Computed values

## hydroxylated m-ZrO2(-111) at a bridging OH coverage of 4.5 nm⁻², C atom (bonded to 2 H and 2 C; one of 2 alike) of intact adsorbed BuNH2, 0.75 nm⁻² coverage
PBEsol ΔSCF on r2SCAN+rVV10 geometries results
remark: not checked against measurements; a bond of the surface opens
core-level C 1s binding-energy shift (relative to C bonded to 2 H and 2 C in gaseous BuNH2, a mean over 2 such atoms): -0.85 eV

## β-Si3N4(0001) surface with 6.0 NH2 and 6.0 NH groups per nm², C atom (in a molecule with no bond to the surface; bonded to 3 H and C; one of 8 alike) of intact adsorbed Hf(NEt2)4, 0.67 nm⁻² coverage
HSE06 ΔSCF on r2SCAN+rVV10 geometries results
remark: not checked against measurements
core-level C 1s binding-energy shift (relative to C bonded to 3 H and C in gaseous Hf(NEt2)4): -0.82 eV

## AlN(0001) with 75% F coverage relative to the top-layer Al sites, C atom (in C2H6In; bonded to 3 H and In) of reacted InMe3 (split into C2H6In (on Al and F) and CH3 (on Al)), 1.00 nm⁻² coverage
HSE06 ΔSCF on r2SCAN+rVV10 geometries results
remark: not checked against measurements; the slab has an unscreened polarization field; other products may be lower
C 1s core-level shift relative to C bonded to 3 H and In in gas-phase InMe3: 0.79 eV

## amorphous SiO2 (OSiMe3: 2.1 nm⁻², OH: 2.1 nm⁻²), C atom (in C4H8O; bonded to H, O and C, and to C of the surface) of reacted butanal (turned into C5H11O (with CH3 from the slab, on Si)), 0.69 nm⁻² coverage
HSE06 ΔSCF on r2SCAN+rVV10 geometries results
remark: not checked against measurements; one small patch, and a learned potential made the glass; the surface is metastable, as it has a lower form; other products may be lower
core-level C 1s binding-energy shift (relative to C bonded to H, O and C in gaseous butanal): -2.53 eV

## polar-face SiO2/4H-SiC interface model 3, C atom (bonded to 1 P at 1.92 Å and 3 Si at 1.92 to 1.95 Å; bonded to the added P; 1.2 Å into the 4H-SiC from the interface at the Si face (0001) of 4H-SiC) at a Si dangling bond (backed by three C) with P in place of the Si (charge 0; 0.5 Å into the 4H-SiC from the interface at the Si face (0001) of 4H-SiC) in a stack
r2SCAN ΔSCF on HSE06 geometries results
remark: atoms' shifts narrowly missed their lab check; one small model of the interface
C 1s core-level shift (CLS) referenced to the same atom in the defect-free cell: 0.31 eV

## hydroxyl-covered monoclinic HfO2(-111) with OH densities of 2.3 nm⁻² (terminal) and 2.3 nm⁻² (bridging), C atom (in C6H17HfN3; bonded to 2 H, N and Hf) of the adsorbed product of the step O-Hf(NMe2)3* + O → O-Hf(NMe2)2(NMeCH2)* + OH (earlier: Hf(NMe2)4 binds at O-H and loses NMe2 as HNMe2), 0.76 nm⁻² coverage
HSE06 ΔSCF on r2SCAN+rVV10 geometries results
remark: not checked against measurements; the product may have lower forms; less sure, as electrons probably drifted into a level that the hole pulls down; about the mean of a spin-split line
C 1s core-level shift (CLS) vs. C bonded to 3 H and N in gas-phase TDMAH, averaged over 8 such atoms: -1.18 eV

## clean Cu(111), C atom (bonded to 3 H and N; one of 6 alike) of intact adsorbed ZrCp(NMe2)3, 0.67 nm⁻² coverage
r2SCAN ΔSCF on r2SCAN+rVV10 geometries results
remark: not checked against measurements
C 1s BE shift (adsorbate-free surface WF added, ref. C bonded to 3 H and N in ZrCp(NMe2)3 gas): -0.43 eV
initial-state part of the C 1s shift (relative to C bonded to 3 H and N in gaseous ZrCp(NMe2)3, after adding the adsorbate-free surface's work function): 1.79 eV
final-state (screening) part of the C 1s shift (relative to C bonded to 3 H and N in gaseous ZrCp(NMe2)3, after adding the adsorbate-free surface's work function): -2.22 eV

## amorphous Al2O3 with 7.2 OH groups/nm², C atom (in a molecule with no bond to the surface; bonded to 2 H and 2 C) of intact adsorbed (2,4-dimethylpentadienyl)(ethylcyclopentadienyl)ruthenium, 0.90 nm⁻² coverage
PBEsol ΔSCF on r2SCAN+rVV10 geometries results
remark: not checked against measurements; one small patch, and a learned potential made the glass; the surface is metastable, as it has a lower form
core-level C 1s binding-energy shift (relative to C bonded to 2 H and 2 C in gaseous Ru(EtCp)(dmpd)): -0.62 eV

## clean W(110), C atom (in C5H13O2Si; bonded to 2 H and 2 C) of reacted Si(nPr)(OMe)3 (split into C5H13O2Si (on W) and CH3O (on W)), 0.67 nm⁻² coverage
PBEsol ΔSCF on r2SCAN+rVV10 geometries results
remark: not checked against measurements; other products may be lower; a charge-transfer final state, so the main line may lie higher
core-level C 1s binding-energy shift (relative to C bonded to 2 H and 2 C in gaseous Si(nPr)(OMe)3, after adding the adsorbate-free surface's work function): -0.72 eV

## pristine hexagonal La2O3(0001), C atom (bonded to 2 H, C and S) of intact adsorbed EtSH, 0.83 nm⁻² coverage
PBEsol ΔSCF on r2SCAN+rVV10 geometries results
remark: not checked against measurements; at best metastable, as a reacted form is lower; a little less sure, as it converged slowly
C 1s binding energy shift referenced to C bonded to 2 H, C and S in gaseous ethanethiol: -0.99 eV

## silicon (100) surface (2×1) whose dimers each carry one hydrogen atom and one OH group, with all the groups on the same side of the row, C atom (in a molecule with no bond to the surface; bonded to N and 2 C; C-N 1.37 Å, C-C 1.40 to 1.41 Å) of intact adsorbed benzotriazole, 0.85 nm⁻² coverage
PBEsol ΔSCF on r2SCAN+rVV10 geometries results
remark: not checked against measurements; the surface is metastable, as it has a lower form
core-level C 1s binding-energy shift (relative to C bonded to N and 2 C in gaseous benzotriazole, 1.38, 1.40 and 1.41 Å from its heavy neighbours): -0.48 eV